Crystal & Space group & System & Method & Remark & Theoretical band gap [eV] \\
\hline
EuHg3 & - & (0001)-oriented film, about 8 Å thick & PBEsol & not the ground state & 0.00 \\
CoCuSnBi & P3m1, #156 & (11-20) facet, 8.1 Å film & HSE12 & - & 0.00 \\